Computed values

Compound & Space group & System & Functional & Remark & Result \\
\hline
gaseous trimethyl(methylcyclopentadienyl)platinum (Pt(MeCp)Me3) & - & C atom (bonded to 3 H and Pt; one of 3 alike), isolated molecule & RPBE ΔSCF on r2SCAN+rVV10 geometries & its lab check passed, but lacked some of these elements & C 1s BE (vs. E_vac, one-point calibration to experiment) 289.25 eV; carbon 1s core-electron binding energy shift (ΔCEBE) from C bonded to 4 H in gaseous CH₄ -1.59 eV \\
diamond cubic Si & Fd-3m & Al on Si's site next to Au on Si's site, charge -1, spin 1/2, about Cs symmetry, nucleus: Al with 3 Si at 2.43 to 2.44 Å and 1 Au at 2.53 Å, part of the defect, 3.77 Å from the atom with the most spin & r2SCAN on HSE06 geometries & - & quadrupole coupling constant C_Q(²⁷Al) 14.9 MHz; ∫(ρ↑ − ρ↓) dV over the atom's Voronoi cell 0.011 electrons \\
an O vacancy near the interface of SiO2 on Si0.5Ge0.5(001) strained to Si & - & 0.7 Å into the amorphous SiO2 from interface 2, at a site bonded to 2 Si & HSE & one site in one model; one charge is only metastable; this method missed its lab check; includes rebonding & E_T,vert(+1→0) − E_V(Si₀.₅Ge₀.₅) 0.72 eV; E(q = 0, geometry of q = +1) − E(q = 0, relaxed geometry) 2.74 eV; 1D configuration coordinate offset ΔQ, charge states +1/0 11.3 amu^½ Å \\
β-Ga2O3 & C2/m & N on O's site next to Ti on Ga's site, in its lowest form at each charge & r²SCAN & the pair may not be bound; not checked against measurements & (0/1+) defect level above the top of the valence band 0.97 eV; pressure coefficient of ε(+1/0) − E_V -5 meV/GPa; pressure coefficient of the energy separation from the (+1/0) level up to the CBM 50 meV/GPa \\
gas-phase dissociative ionization e⁻ + Ta(vinyl)Cl4 → Ta(vinyl)Cl3 + Cl⁺ + 2 e⁻ & - & - & B2GP-PLYP-D3(BJ)//ωB97X-D3(BJ) & not checked against measurements & 0 K thermochemical threshold energy 16.77 eV \\
Si-O bond breaking (Ti silicate cluster: Si(OH)₃-OTi(OH)₃, attacking species: H2O, assisting species: H₃PO₄, solvent: water) & - & 3 additional explicit water molecules, 1 M etchant, associative mechanism & r2SCAN-D4/SMD//B3LYP-D4 & this method missed its lab check; the change with temperature is unreliable; the metal has fewer neighbors than in many solids, so may react far more easily than its film; the metal may hold too few waters; forms with a further bridge, which can be much lower, were left out & log10 of the reaction rate per bond in 1/s from the Eyring equation at 80 °C with 1 M etchant 0.6; log10 of the reaction rate per bond in 1/s from the Eyring equation at 160 °C with 1 M etchant 0.5 \\
clean RuAl(110) & - & C atom (in C8H10O2Ru; bonded to 3 H and C; one of 2 alike) of reacted tricarbonyl(2,3-dimethylbutadiene)ruthenium (split into C8H10O2Ru (on Al and Ru) and CO (on Ru)), coverage = 1.00/nm2 & r2SCAN on r2SCAN+rVV10 geometries & other products may be lower & net Bader charge of the carbon atom in the ground state 0.02 e; spread of the C 1s initial-state shifts across like atoms (highest minus lowest) 0.12 eV \\
Pca2_1 ZrO₂ (101) slab in vacuum (12 cation layers) & - & uncapped clean surfaces, c-axis polar, sides named for the polarization inherited from the bulk on cutting & r2SCAN+rVV10 & this method missed its lab check; the film left that phase as it relaxed, and what it became depends on the search & percent change in the distance between cation planes 1 and 2 with respect to the bulk (counting from the positively polarized surface) -18.0 %; percent change in the distance between cation planes 2 and 3 with respect to the bulk (counting from the positively polarized surface) 11.9 %; percent change in the distance between cation planes 3 and 4 with respect to the bulk (counting from the positively polarized surface) -3.7 %; percent change in the distance between cation planes 4 and 5 with respect to the bulk (counting from the positively polarized surface) 0.2 %; percent change in the distance between cation planes 5 and 6 with respect to the bulk (counting from the positively polarized surface) -1.2 %; percent change in the distance between cation planes 6 and 7 with respect to the bulk (counting from the positively polarized surface) -0.9 % \\
aqueous cleavage of the Sn-O bond of Sn(OH)3-OIn(OH)2(H2O) (a cluster model of an oxide of In, Ga, Zn or Sn, such as IGZO or ITO) by H2O2 (keeping its O-O bond) & - & extra explicit waters: 3, etchant: 1 M, path: new group binds to the metal first & PBE0-D3(BJ)/SMD//B3LYP-D4 & this method missed its lab check; the metal has fewer neighbors than in many solids, so may react far more easily than its film; the metal may hold too few waters; ωB97M-V's barriers on metals are below measured ones; forms with a further bridge, which can be much lower, were left out & largest free energy barrier at 25 °C measured from the reactants or any preceding minimum 40.5 kJ/mol; log10 of the reaction rate per bond in 1/s from the Eyring equation at 25 °C with 1 M etchant 5.7 \\
SiH₂Br₂(a) → SiHBr₂(a) + H(a) on the Mo(111) facet & - & - & rev-vdW-DF2 & this method missed its lab check; it probably has a faster way to split; the saddle is mainly another motion than the bond's breaking; further bonds break past the saddle & activation energy from the adsorbed reactant 0.02 eV; E_a,app (from the gas-phase reactant) -0.87 eV \\
surface reaction Ir(CH₂CHCH₂)(CO)₃(ads) + H(ads) → Ir(CO)₃(ads) + CH₃CHCH₂(ads) on Ir(211) bearing 5.5 preadsorbed H per nm² & - & periodic surface cell of 1.82 square nanometres & rev-vdW-DF2 & this method missed its lab check on clean surfaces' barriers; only an estimate, as no saddle converged; the clean surface's value is doubtful & transition-state destabilization relative to the clean surface, both energies referenced to the gas (positive = less stable) 1.21 eV \\
non-crystalline In–Ga–Zn oxide with [In]:[Ga]:[Zn] = 3:1:2 & - & Zn atom (neighbours O at 1.89, 1.98 and 2.01 Å; H at 1.72 Å; nearest metal Ga at 3.12 Å; 1.72 Å from the defect) at an O vacancy holding two H (charge 0; as two H on metals; the missing O was bonded to 1 In, 1 Ga and 2 Zn; nearest metals Zn at 1.9 Å, Ga at 1.9 Å, Zn at 2.2 Å, In at 2.8 Å and Ga at 3.4 Å) & r2SCAN ΔSCF & not checked against measurements; a learned potential made the glass & Zn 2p XPS binding energy shift vs. the mean over Zn atoms in the defect-free film -0.06 eV \\